{"formula": "the gas-phase dissociative ionization e⁻ + TiCp(NH2)2 → Ti(NH2)2⁺ + Cp + 2 e⁻", "xc": "CCSD(T)//ωB97X-D3(BJ)", "remark": "not checked against measurements", "thermodynamic threshold energy at 0 K [eV]": 10.89}
{"formula": "gas-phase dissociative electron attachment e⁻ + Co(CO)2(NO)(SMe2) → Co(CO)2(SMe2) + NO⁻", "xc": "PBE0-D3(BJ)//ωB97X-D3(BJ)", "remark": "not checked against measurements", "thermodynamic threshold energy at 0 K [eV]": 1.68}
{"formula": "gas-phase ion-pair formation e⁻ + BCl2(hmds) → BCl(hmds)⁺ + Cl⁻ + e⁻", "case": "hmds: bis(trimethylsilyl)amido", "xc": "PBE0-D3(BJ)//ωB97X-D3(BJ)", "remark": "not checked against measurements", "thermodynamic threshold energy at 0 K [eV]": 6.74}
{"formula": "gas-phase dissociative electron attachment e⁻ + CoCp(C4H6) → Co(C4H6)⁻ + Cp", "case": "ligand: butadiene", "xc": "PBE0-D3(BJ)//ωB97X-D3(BJ)", "remark": "not checked against measurements; the double hybrid and the other functionals disagree; a ground state's spin is unsure", "thermodynamic threshold energy at 0 K [eV]": 3.20}
{"formula": "gas-phase dissociative ionization e⁻ + NbPhCl4 → NbPhCl3⁺ + Cl + 2 e⁻", "xc": "B2GP-PLYP-D3(BJ)//ωB97X-D3(BJ)", "remark": "not checked against measurements", "thermodynamic threshold energy at 0 K [eV]": 10.12}
{"formula": "gas-phase dissociative ionization e⁻ + B(iPr)3 → B(iPr)2 + iPr⁺ + 2 e⁻", "xc": "ωB97M-V//ωB97X-D3(BJ)", "remark": "not checked against measurements", "thermodynamic threshold energy at 0 K [eV]": 11.40}
{"formula": "gas-phase dissociative electron attachment e⁻ + VPhCl3 → VCl3 + Ph⁻", "xc": "ωB97M-V//ωB97X-D3(BJ)", "remark": "not checked against measurements; far from the other functionals", "thermodynamic threshold energy at 0 K [eV]": 0.94}
{"formula": "gas-phase dissociative electron attachment e⁻ + MgCpPh → MgCp⁻ + Ph", "xc": "B2GP-PLYP-D3(BJ)//ωB97X-D3(BJ)", "remark": "not checked against measurements", "thermodynamic threshold energy at 0 K [eV]": 2.27}
{"formula": "the gas-phase dissociative electron attachment e⁻ + NbCl5(NHMe2) → NbCl5⁻ + HNMe2", "xc": "r²SCAN-D4//ωB97X-D3(BJ)", "remark": "not checked against measurements", "thermodynamic threshold energy at 0 K [eV]": -1.82}
{"formula": "gas-phase dissociative electron attachment e⁻ + Mg(EtCp)(OH) → Mg(OH) + EtCp⁻", "xc": "PBE0-D3(BJ)//ωB97X-D3(BJ)", "remark": "not checked against measurements", "thermodynamic threshold energy at 0 K [eV]": 1.70}
{"formula": "the gas-phase ion-pair formation e⁻ + PdCl2(tmeda) → PdCl(tmeda)⁺ + Cl⁻ + e⁻", "case": "tmeda: tetramethylethylenediamine", "xc": "r²SCAN-D4//ωB97X-D3(BJ)", "remark": "not checked against measurements", "thermodynamic threshold energy at 0 K [eV]": 6.14}
{"formula": "Co(CO)3 + I⁺ + 2e⁻ channel in the electron ionization of gas-phase CoI(CO)3", "xc": "CCSD(T)//ωB97X-D3(BJ)", "remark": "not checked against measurements; some of this molecule's thresholds have a large triples correction; includes a large, rough spin-orbit shift; a ground state's spin is unsure; spin-contaminated", "thermodynamic threshold energy at 0 K [eV]": 12.63}
{"formula": "gas-phase dissociative electron attachment e⁻ + Zr(NHtBu)(OMe)3 → Zr(NHtBu)(OMe)2⁻ + OCH3", "xc": "ωB97M-V//ωB97X-D3(BJ)", "remark": "not checked against measurements", "thermodynamic threshold energy at 0 K [eV]": 4.63}
{"formula": "gas-phase dissociative ionization e⁻ + GaMe2(NC4H8) → GaMe2⁺ + NC4H8 + 2 e⁻", "case": "ligand: pyrrolidino", "xc": "CCSD(T)//ωB97X-D3(BJ)", "remark": "not checked against measurements", "thermodynamic threshold energy at 0 K [eV]": 9.49}
{"formula": "gas-phase dissociative ionization e⁻ + Hf(NMe2)3(OSiH3) → Hf(NMe2)2(OSiH3)⁺ + NMe2 + 2 e⁻", "xc": "PBE0-D3(BJ)//ωB97X-D3(BJ)", "remark": "not checked against measurements", "thermodynamic threshold energy at 0 K [eV]": 9.60}
{"formula": "gas-phase ion-pair formation e⁻ + SiCl2(NHtBu) → SiCl(NHtBu)⁺ + Cl⁻ + e⁻", "xc": "CCSD(T)//ωB97X-D3(BJ)", "remark": "not checked against measurements", "thermodynamic threshold energy at 0 K [eV]": 7.60}
{"formula": "gas-phase dissociative ionization e⁻ + Y(NHMe)3 → Y(NHMe)2⁺ + NHMe + 2 e⁻", "xc": "ωB97M-V//ωB97X-D3(BJ)", "remark": "not checked against measurements", "thermodynamic threshold energy at 0 K [eV]": 9.04}
{"formula": "gas-phase dissociative electron attachment e⁻ + Ta(NtBu)(OH) → Ta(OH)⁻ + NtBu", "xc": "CCSD(T)//ωB97X-D3(BJ)", "remark": "not checked against measurements", "thermodynamic threshold energy at 0 K [eV]": 5.76}
{"formula": "the gas-phase ion-pair formation e⁻ + SiCl2(SMe) → SiCl2⁻ + SMe⁺ (rearranged) + e⁻", "xc": "CCSD(T)//ωB97X-D3(BJ)", "remark": "not checked against measurements", "thermodynamic threshold energy at 0 K [eV]": 8.60}
{"formula": "gas-phase dissociative ionization e⁻ + Mn(OH)(acac) → Mn(acac)⁺ + OH + 2 e⁻", "case": "acac: acetylacetonato", "xc": "ωB97M-V//ωB97X-D3(BJ)", "remark": "not checked against measurements", "thermodynamic threshold energy at 0 K [eV]": 10.55}
{"formula": "gas-phase ion-pair formation e⁻ + Pt(CO)2(py) → Pt(CO)(py)⁻ + CO⁺ + e⁻", "case": "py: pyridine", "xc": "r²SCAN-D4//ωB97X-D3(BJ)", "remark": "not checked against measurements", "thermodynamic threshold energy at 0 K [eV]": 13.77}
{"formula": "the gas-phase dissociative electron attachment e⁻ + S(OiPr)2 → S(OiPr) + OiPr⁻", "xc": "CCSD(T)//ωB97X-D3(BJ)", "remark": "not checked against measurements", "thermodynamic threshold energy at 0 K [eV]": 1.01}
{"formula": "the gas-phase ion-pair formation e⁻ + Ni(CO)2(NCMe) → Ni(CO)(NCMe)⁻ (rearranged) + CO⁺ + e⁻", "case": "NCMe: acetonitrile", "xc": "B2GP-PLYP-D3(BJ)//ωB97X-D3(BJ)", "remark": "not checked against measurements; the double hybrid and the other functionals disagree; spin-contaminated", "thermodynamic threshold energy at 0 K [eV]": 16.73}
{"formula": "the gas-phase dissociative ionization e⁻ + InMe2(nBu) → InMe(nBu) + CH3⁺ + 2 e⁻", "xc": "CCSD(T)//ωB97X-D3(BJ)", "remark": "not checked against measurements", "thermodynamic threshold energy at 0 K [eV]": 12.54}
{"formula": "the gas-phase dissociative ionization e⁻ + InMe(OtBu) → InMe + OtBu⁺ (rearranged) + 2 e⁻", "xc": "CCSD(T)//ωB97X-D3(BJ)", "remark": "not checked against measurements", "thermodynamic threshold energy at 0 K [eV]": 7.93}
{"formula": "gas-phase dissociative electron attachment e⁻ + Si(nBu)F3 → Si(nBu)F2⁻ + F", "xc": "CCSD(T)//ωB97X-D3(BJ)", "remark": "not checked against measurements", "thermodynamic threshold energy at 0 K [eV]": 5.46}
{"formula": "the gas-phase dissociative ionization e⁻ + CoEt(CO)4 → CoEt(CO)3⁺ + CO + 2 e⁻", "xc": "PBE0-D3(BJ)//ωB97X-D3(BJ)", "remark": "not checked against measurements; the double hybrid and the other functionals disagree", "thermodynamic threshold energy at 0 K [eV]": 8.07}
{"formula": "the gas-phase dissociative electron attachment e⁻ + Cu(nacnac)(C2H4) → Cu(C2H4)⁻ (as loosely held pieces) + nacnac", "case": "nacnac: N,N'-dimethyl-2,4-pentanediiminato", "xc": "PBE0-D3(BJ)//ωB97X-D3(BJ)", "remark": "not checked against measurements", "thermodynamic threshold energy at 0 K [eV]": 3.61}
{"formula": "gas-phase ion-pair formation e⁻ + Si(NMe2)3(OiPr) → Si(NMe2)2(OiPr)⁻ + NMe2⁺ (rearranged) + e⁻", "xc": "r²SCAN-D4//ωB97X-D3(BJ)", "remark": "not checked against measurements", "thermodynamic threshold energy at 0 K [eV]": 8.86}
{"formula": "gas-phase dissociative electron attachment e⁻ + Zr(OMe)4(NHMe2) → Zr(OMe)3(NHMe2) + OCH3⁻", "xc": "B2GP-PLYP-D3(BJ)//ωB97X-D3(BJ)", "remark": "not checked against measurements", "thermodynamic threshold energy at 0 K [eV]": 3.43}
{"formula": "gas-phase dissociative ionization e⁻ + V(NtBu)H3 → V(NtBu)H2⁺ (rearranged) + H + 2 e⁻", "xc": "B2GP-PLYP-D3(BJ)//ωB97X-D3(BJ)", "remark": "not checked against measurements; spin-contaminated", "thermodynamic threshold energy at 0 K [eV]": 9.22}
{"formula": "gas-phase dissociative ionization e⁻ + La(allyl)3 → La(allyl)2 + allyl⁺ + 2 e⁻", "xc": "B2GP-PLYP-D3(BJ)//ωB97X-D3(BJ)", "remark": "not checked against measurements", "thermodynamic threshold energy at 0 K [eV]": 11.09}